According to r2SCAN shifted to the HSE06 gap, rhombohedral La2OSeF2 in R-3m, #166 has a refractive index in the long-wavelength limit of 2.10, an electronic contribution to the dielectric constant of 4.42, a n(589 nm) of 2.17, a static electronic birefringence of 0.034, a double refraction for 589 nm light of 0.035 and an Abbe number (ν_d) of 23.